Calculated properties

V_O defect in the interface region of a-HfO2 on a-InGaZn4O7, mixed Ga/Hf/Zn coordination (1/1/1), 0.6 Å inside a-InGaZn4O7 from interface 1, E_F at the top of the a-InGaZn4O7 valence band, μ set by molecular O2
functional: r²SCAN
remark: one site in one model; not checked against measurements
formation energy (charge 0): 4.83 eV

an interstitial O2 molecule in amorphous In-Ga-Zn oxide (In:Ga:Zn = 4:1:1), at a site beside a void where it rests at charge 0 as a triplet O2 molecule, with O bonded to no metal, and O bonded to In at 2.48 Å, Fermi level at the conduction band minimum, against O2 gas
functional: HISS
remark: a learned potential made the glass; not checked against measurements, and a related check on crystals missed; without dispersion; one site in one model; includes a lasting rearrangement of the glass
formation energy (charge -1): 0.37 eV
formation energy (charge -2): -0.37 eV

surface-bound CH2CHC on PtSi (011) in the b < a < c axis setting, Si-terminated
functional: r²SCAN+rVV10//rev-vdW-DF2
remark: the same calculation in rev-vdW-DF2 missed its lab check
formation energy (against CH4(g) and H2(g)): 3.91 eV

hydrogen interstitial close to the amorphous Al2O3/amorphous InGa3Zn2O8 interface, depth of 4.0 Å in amorphous InGa3Zn2O8 from interface 1, 1 O neighbor(s) in charge state +1, 1 Ga and 1 Zn neighbor(s) in charge state -1, E_F = E_VBM of a-InGa3Zn2O8, referenced to molecular H2
functional: r²SCAN
remark: one site in one model; not checked against measurements
formation energy (charge +1): -2.35 eV